First-principles data

Li3Tl2 (space group I4/mmm) by r2SCAN meta-GGA -> magnetization M 0.0 μB per atom
double perovskite Sr2MgMoO6 (space group I4/m) by r2SCAN meta-GGA -> D_calc 5.29 g/cm³, E_hull (compound itself excluded from the hull) -36 meV atom⁻¹, atomisation energy per atom 5.70 eV per atom